Calculations on the reaction OH* + BuSH → SBu* + H2O (BuSH = butanethiol) on OH-terminated amorphous HfO2 (6.7 OH nm⁻²) (surface cell area 1.19 nm², p = 10 Pa) with transition-state theory on rev-vdW-DF2//r²SCAN+rVV10 (remark: not checked against measurements; one patch of a glass that a learned potential made) yield an E_A (Arrhenius) for volatile product desorption at 250 °C of 0.73 eV and a log10 of the desorption rate constant of the gaseous product in s⁻¹ at 250 °C of 9.5.

Calculations on the reaction O-H* + Ir(MeCp)(chd) → O-Ir(chd)* + MeCpH (Ir(MeCp)(chd) = (1,3-cyclohexadiene)(methylcyclopentadienyl)iridium) on SiOCH, modeled as methylated amorphous SiO2 with 2.8 Si-CH3 and 1.4 OH per nm² (surface cell area 1.45 nm², p = 10 Pa) with transition-state theory on ωB97M-V//r²SCAN+rVV10 (remark: r2SCAN+rVV10 missed its lab check on sticking probabilities; one patch of a glass that a learned potential made; the slab may have a lower form) yield a log10 of the net turnover frequency in s⁻¹ at 150 °C, neglecting competing reactions of -14.1, a log10 of the net turnover frequency in s⁻¹ at 250 °C, neglecting competing reactions of -10.9, a log10 of the net turnover frequency in s⁻¹ at 350 °C, neglecting competing reactions of -9.1 and a log10 of the net turnover frequency in s⁻¹ at 450 °C, neglecting competing reactions of -7.9.

Calculations on the reaction Ru(EtCp)2 → C14H17Ru* + H* (by C-H scission; Ru(EtCp)2 = bis(ethylcyclopentadienyl)ruthenium) at a full inhibitor layer of butanethiol (bound by BuSH → C4H9S* + H*; 2.5 per nm²) on TiC(100) (clean surface) (surface cell area 1.21 nm², p = 10 Pa) with transition-state theory on optB88-vdW//r²SCAN+rVV10 (remark: not checked against measurements; an unconfirmed saddle; with estimated vibrations) yield an Arrhenius activation energy for reaction from the adsorbed state (250 °C) of 2.38 eV, a log10 of the first-order rate constant for reaction of the adsorbed species, in s⁻¹, at 250 °C of -9.9, a log10 of the reverse rate constant in s⁻¹ at 250 °C of 5.9 and a log10(r_fwd / s⁻¹) per site at 250 °C, reverse reaction neglected of -12.7.

With r²SCAN+rVV10, we obtain for the reaction Ge-H* + MoOCl4 → Ge-MoOCl3* + HCl on Si0.5Ge0.5(100) with Si-OH and Ge-H on every dimer, zigzagging between the two sides of the row (lateral cell area: 1.22 nm²) (remark: not checked against measurements; one random arrangement of the alloy) a final-state energy with products adsorbed, relative to reactants at infinite separation of -1.02 eV, an overall energy change of reaction from isolated reactants to isolated products of -0.99 eV and an energy of desorption of the volatile product of 0.03 eV.

With transition-state theory on HSE06-D3(BJ)//r²SCAN+rVV10, we obtain for H2 adsorbed on amorphous TiO2 with 4.1 OH per nm², carrying the product of O-H* + Ru(C6H6)(chd) → O-Ru(C6H6)(chd·H)* (1.46 nm² cell) (remark: not checked against measurements; one patch of a glass that a learned potential made) an Arrhenius E_a for molecular desorption at 250 °C of 0.03 eV, a 150 °C rate constant for desorption as the intact molecule, as log10(k/s⁻¹) of 12.6, a 250 °C rate constant for desorption as the intact molecule, as log10(k/s⁻¹) of 12.6, a 350 °C rate constant for desorption as the intact molecule, as log10(k/s⁻¹) of 12.7 and a 450 °C rate constant for desorption as the intact molecule, as log10(k/s⁻¹) of 12.7.

With optB88-vdW//r²SCAN+rVV10, we obtain for the reaction Mo(CO)3(cht·H)* + H2 → MoH(CO)3* + cht·H2 on amorphous WO3 with 4.1 OH per nm² (a model of tungsten's native oxide), carrying the product of O-H* + Mo(cht)(CO)3 → O-Mo(CO)3(cht·H)* (lateral cell area: 1.46 nm²) (remark: not checked against measurements; one patch of a glass that a learned potential made; other bonds change too; the precursor's own reaction is doubtful) a final-state energy with products adsorbed, relative to reactants at infinite separation of -0.18 eV, an overall energy change of reaction from isolated reactants to isolated products of 0.86 eV and an energy of desorption of the volatile product of 1.04 eV.

Calculations on the reaction Ru(tmm)(CO)3 → C7H5O3Ru* + H* (by C-H scission; Ru(tmm)(CO)3 = tricarbonyl(trimethylenemethane)ruthenium) on NiAl(110) (clean surface) (surface cell area 0.92 nm², p = 10 Pa) with transition-state theory on optB88-vdW//r²SCAN+rVV10 (remark: r2SCAN+rVV10 missed its lab check on sticking probabilities; a higher saddle may lie on the way; the adsorbed molecule has a nearly broken bond; with estimated vibrations) yield an Arrhenius activation energy for reaction from the adsorbed state (250 °C) of 0.74 eV and a log10 of the first-order rate constant for reaction of the adsorbed species, in s⁻¹, at 250 °C of 6.2.

With rev-vdW-DF2//r²SCAN+rVV10, we obtain for the reaction Co(CO)3(NO) → Co(CO)3* + NO* at a full inhibitor layer of butanethiol (bound by BuSH → C4H9S* + ½ H2; 5.6 per nm²) on TiN(100) (clean surface) (lateral cell area: 1.78 nm²) (remark: not checked against measurements; other bonds change too; the inhibitors move aside, over an unknown barrier; the reference layer relaxed to a lower form) a final-state energy with products adsorbed, relative to reactants at infinite separation of 2.59 eV.

Calculations on the reaction Hf(NMe2)4 → Hf(NMe2)3* + NMe2* (Hf(NMe2)4 = tetrakis(dimethylamido)hafnium) at a full inhibitor layer of acetone (bound by acetone → C3H5O* + ½ H2; 4.7 per nm²), less one molecule per cell, on pristine W(110) (lateral cell area: 1.48 nm²) with rev-vdW-DF2//r²SCAN+rVV10 (remark: not checked against measurements) yield a final-state energy with products adsorbed, relative to reactants at infinite separation of -0.19 eV.

Calculations on MoO2Cl2 adsorbed on a full inhibitor layer of butanethiol (bound by BuSH + OH* → C4H9S* + H2O; 5.5 per nm²), less one molecule per cell, on hydroxylated wurtzite ZnO(0001) (5.6 bridging OH/nm²) (surface cell area 1.44 nm², p = 10 Pa) with transition-state theory on HSE06-D3(BJ)//r²SCAN+rVV10 (remark: not checked against measurements; it binds more strongly between the inhibitors; rates may be too high at low temperature; the polar slab has an unscreened field; with estimated vibrations) yield a log10 of the equilibrium fractional coverage by the intact molecule at 400 °C, ignoring reactions of -9.8.

Calculations on the reaction Mo(CO)6 → Mo(CO)6* (between the inhibitors) at a full inhibitor layer of iodoethane (bound by EtI → C2H5* + I*; 2.6 per nm²) on pristine Mo(110) (lateral cell area: 1.54 nm²) with r²SCAN+rVV10 (remark: not checked against measurements; the inhibitors move aside, over an unknown barrier; the top is only an upper limit; the top may be a constrained point on the way into the layer) yield a transition-state energy relative to the separated reactants of -0.33 eV and a transition-state energy relative to the adsorbed state of 0.23 eV.

With transition-state theory on rev-vdW-DF2//r²SCAN+rVV10, we obtain for the reaction [C6H5N]H* + Hf(NMe2)4 → [C6H5N]Hf(NMe2)3* + HNMe2 (Hf(NMe2)4 = tetrakis(dimethylamido)hafnium) at a full inhibitor layer of aniline (bound by aniline → C6H6N* + ½ H2; 3.9 per nm²), less one molecule per cell, on pristine Cu(100) (surface cell area 1.01 nm², p = 10 Pa) (remark: not checked against measurements; with estimated vibrations) a log10 of the first-order rate constant for reaction of the adsorbed species, in s⁻¹, at 250 °C of -2.7.

With rev-vdW-DF2//r²SCAN+rVV10, we obtain for the reaction Cu(dmap)2 → C10H23CuN2O2* + H* (by C-H scission; Cu(dmap)2 = bis(1-dimethylamino-2-propoxo)copper) on bare Ru(0001) (1.57 nm² cell) (remark: r2SCAN+rVV10 missed its lab check on barriers; other bonds change too) a transition-state energy relative to the separated reactants of -3.34 eV.

With transition-state theory on HSE06-D3(BJ)//r²SCAN+rVV10, we obtain for the reaction Ru(C5H5)* + H2 → RuH(C5H5)* + H* (with that H on an atom that held the fragment) on amorphous Ta2O5 with 4.7 OH/nm² after ruthenocene reacts as O-H* + RuCp2 → O-Ru(C5H5)* + CpH (surface cell area 1.27 nm², p = 10 Pa) (remark: not checked against measurements; a bond of the adsorbed molecule is much longer than in the gas; one patch of a glass that a learned potential made; the adsorbed and transition states count from slightly different forms of the surface; the product can fall back, so it assumes a further step that takes 1 s; the slab has a lower form) a log10 of the net turnover frequency in s⁻¹ at 150 °C, neglecting competing reactions of -11.0, a log10 of the net turnover frequency in s⁻¹ at 250 °C, neglecting competing reactions of -10.9, a log10 of the net turnover frequency in s⁻¹ at 350 °C, neglecting competing reactions of -10.8 and a log10 of the net turnover frequency in s⁻¹ at 450 °C, neglecting competing reactions of -10.8.

With transition-state theory on HSE06-D3(BJ)//r²SCAN+rVV10, we obtain for the reaction Ru(PhEt)(Et-chd) → Ru(PhEt)* + Et-chd (Ru(PhEt)(Et-chd) = (1-ethyl-1,4-cyclohexadiene)(ethylbenzene)ruthenium) on amorphous MoO3 with 4.1 OH per nm² (a model of molybdenum's native oxide) (1.46 nm² cell, gas at 10 Pa) (remark: r2SCAN+rVV10 missed its lab check on sticking probabilities; a lower path may exist; an upper limit; from a constrained structure, not a true saddle; its electronic state is in doubt; one patch of a glass that a learned potential made; with estimated vibrations) a log10 of the net turnover frequency in s⁻¹ at 150 °C, neglecting competing reactions of 0.9, a log10 of the net turnover frequency in s⁻¹ at 250 °C, neglecting competing reactions of 3.2, a log10 of the net turnover frequency in s⁻¹ at 350 °C, neglecting competing reactions of 4.0 and a log10 of the net turnover frequency in s⁻¹ at 450 °C, neglecting competing reactions of 4.0.

With rev-vdW-DF2//r²SCAN+rVV10, we obtain for the reaction Si-H* + Si3H8 → Si-SiH2(SiH3)* + SiH4 on Si(110) surface with each topmost Si atom capped by one hydrogen atom (lateral cell area: 1.25 nm²) (remark: r2SCAN+rVV10 missed its lab check on barriers) a transition-state energy relative to the adsorbed state of 2.37 eV and a transition-state energy relative to the separated reactants of 2.01 eV.

With transition-state theory on optB88-vdW//r²SCAN+rVV10, we obtain for Hf(NO3)4 adsorbed on wurtzite CoO(0001) with 5.7 bridging OH per nm² (a model of cobalt's native oxide) (1.40 nm² cell) (remark: not checked against measurements; includes a rearrangement of the surface; the adsorbed molecule has a nearly broken bond; this method nearly closes the oxide's gap) an Arrhenius E_a for molecular desorption at 250 °C of 2.64 eV, a 150 °C rate constant for desorption as the intact molecule, as log10(k/s⁻¹) of -13.1, a 250 °C rate constant for desorption as the intact molecule, as log10(k/s⁻¹) of -7.1, a 350 °C rate constant for desorption as the intact molecule, as log10(k/s⁻¹) of -3.0 and a 450 °C rate constant for desorption as the intact molecule, as log10(k/s⁻¹) of -0.1.

With transition-state theory on ωB97M-V//r²SCAN+rVV10, we obtain for the reaction MoO2Br* + H2 → (MoO2Br·H2)* (with its H-H bond parted) on hydroxylated m-ZrO2(-111) at a bridging OH density of 4.5 per nm², functionalised by O-H* + MoO2Br2 → O-MoO2Br* + HBr (surface cell area 1.33 nm², p = 10 Pa) (remark: not checked against measurements; a structure isn't fully relaxed; the product can fall back, so it assumes a further step that takes 1 s; with estimated vibrations) a log10 of the net turnover frequency in s⁻¹ at 150 °C, neglecting competing reactions of -18.2, a log10 of the net turnover frequency in s⁻¹ at 250 °C, neglecting competing reactions of -14.3, a log10 of the net turnover frequency in s⁻¹ at 350 °C, neglecting competing reactions of -11.6 and a log10 of the net turnover frequency in s⁻¹ at 450 °C, neglecting competing reactions of -9.7.

With transition-state theory on rev-vdW-DF2//r²SCAN+rVV10, we obtain for the reaction Ru(acac)3 → C15H20O6Ru* + H* (by C-H scission; Ru(acac)3 = tris(acetylacetonato)ruthenium) on pristine Co(0001) (surface cell area 1.47 nm², p = 10 Pa) (remark: this method missed its lab check on sticking probabilities; a higher saddle may lie on the way; assumes that the H is carried off; crowded by its periodic images; the adsorbed molecule has a nearly broken bond; with estimated vibrations) a log10 of the net turnover frequency in s⁻¹ at 150 °C, neglecting competing reactions of 1.2, a log10 of the net turnover frequency in s⁻¹ at 250 °C, neglecting competing reactions of 3.2, a log10 of the net turnover frequency in s⁻¹ at 350 °C, neglecting competing reactions of 3.9 and a log10 of the net turnover frequency in s⁻¹ at 450 °C, neglecting competing reactions of 3.6.

With transition-state theory on rev-vdW-DF2//r²SCAN+rVV10, we obtain for MoO2Cl2 adsorbed on pristine Rh(111) (surface cell area 0.99 nm², p = 10 Pa) (remark: this method missed its lab check on desorption; its electronic state is in doubt; r2SCAN+rVV10's magnetism here may be an artefact) a log10 of the equilibrium fractional coverage by the intact molecule at 250 °C, ignoring reactions of 0.0.

Calculations on the reaction C4H7O* + H2O → butanal + OH* at a full inhibitor layer of butanal (bound by butanal → C4H7O* + ½ H2; 5.4 per nm²) on pristine Pt(111) (surface cell area 1.67 nm², p = 10 Pa) with transition-state theory on r²SCAN+rVV10 (remark: this method missed its lab check on layers' densities and losses; other bonds change too; the loss may only thin the layer) yield a log10 of the net turnover frequency in s⁻¹ at 150 °C, neglecting competing reactions of -15.3, a log10 of the net turnover frequency in s⁻¹ at 250 °C, neglecting competing reactions of -12.1, a log10 of the net turnover frequency in s⁻¹ at 350 °C, neglecting competing reactions of -10.1 and a log10 of the net turnover frequency in s⁻¹ at 450 °C, neglecting competing reactions of -8.5.

Calculations on the reaction C4H12NSi* → CH3* + C3H9NSi* at a full inhibitor layer of bis(dimethylamino)dimethylsilane (bound by SiMe2(NMe2)2 → SiC4H12N* + C2H6N*; 1.3 per nm²) on bare TaN(100), cubic phase, distorted (lateral cell area: 1.54 nm²) with transition-state theory on rev-vdW-DF2//r²SCAN+rVV10 (remark: r2SCAN+rVV10 missed its lab check on layers' densities and losses; a structure isn't fully relaxed; faster ways of decomposing weren't searched; its electronic state is in doubt; the ideal slab's distortion is peculiar to this cell; the product can fall back, so it assumes a further step that takes 1 s; the products may lie far above their lowest places; with estimated vibrations) yield a log10 of the net turnover frequency in s⁻¹ at 150 °C, neglecting competing reactions of -5.4, a log10 of the net turnover frequency in s⁻¹ at 250 °C, neglecting competing reactions of -4.4, a log10 of the net turnover frequency in s⁻¹ at 350 °C, neglecting competing reactions of -3.8 and a log10 of the net turnover frequency in s⁻¹ at 450 °C, neglecting competing reactions of -3.4.

With transition-state theory on r²SCAN+rVV10, we obtain for tricarbonyl(trimethylenemethane)ruthenium adsorbed on a full inhibitor layer of butanethiol (bound by BuSH + OH* → C4H9S* + H2O; 5.8 per nm²), less one molecule per cell, on hydroxylated (0001) surface of hexagonal La2O3 with 10.0 OH groups per nm² (surface cell area 1.20 nm², p = 10 Pa) (remark: not checked against measurements; the slab has a lower form; the surface has many forms, and lower ones may exist; with estimated vibrations) a log10 of the equilibrium fractional coverage by the intact molecule at 250 °C, ignoring reactions of -8.4.

Calculations on the reaction [C4H9S]* + HfCl4 → Cl* + [C4H9S]HfCl3 at a full inhibitor layer of butanethiol (bound by BuSH + OH* → C4H9S* + H2O; 3.8 per nm²) on native-oxide model for ruthenium consisting of a disordered RuO2 layer on Ru(0001) with 3.8 OH per square nanometre (surface cell area 1.57 nm², p = 10 Pa) with transition-state theory on optB88-vdW//r²SCAN+rVV10 (remark: not checked against measurements; from a constrained structure, not a true saddle; its electronic state is in doubt; one patch of a glass that a learned potential made; the separated products may be too high; with estimated vibrations) yield a log10 of the net turnover frequency in s⁻¹ at 150 °C, neglecting competing reactions of -11.6, a log10 of the net turnover frequency in s⁻¹ at 250 °C, neglecting competing reactions of -7.9 and a log10 of the net turnover frequency in s⁻¹ at 350 °C, neglecting competing reactions of -5.6.

With transition-state theory on optB88-vdW//r²SCAN+rVV10, we obtain for the reaction RuCp2 → Ru(C5H5)* + C5H5* (RuCp2 = bis(cyclopentadienyl)ruthenium) on clean (010) surface of orthorhombic NiSi (Pnma, b < a and b < c) (surface cell area 1.13 nm², p = 10 Pa) (remark: r2SCAN+rVV10 missed its lab check on sticking probabilities; a higher saddle may lie on the way; a structure isn't fully relaxed; crowded by its periodic images; the adsorbed molecule has a nearly broken bond; the path was followed in a higher electronic state; the slab has a lower form) a log10 of the first-order rate constant for reaction of the adsorbed species, in s⁻¹, at 250 °C of -0.5.

With transition-state theory on optB88-vdW//r²SCAN+rVV10, we obtain for the reaction HfCl4 → HfCl3* + Cl* at a full inhibitor layer of pyridine (bound by pyridine → C5H4N* + H*; 3.8 per nm²), less one molecule per cell, on clean C54-TiSi2(001) (surface cell area 1.57 nm², p = 10 Pa) (remark: not checked against measurements; a higher saddle may lie on the way; the product can fall back, so it assumes a further step that takes 1 s; the slab has a lower form; with estimated vibrations) a log10 of the net turnover frequency in s⁻¹ at 150 °C, neglecting competing reactions of -17.5, a log10 of the net turnover frequency in s⁻¹ at 250 °C, neglecting competing reactions of -14.2 and a log10 of the net turnover frequency in s⁻¹ at 350 °C, neglecting competing reactions of -11.9.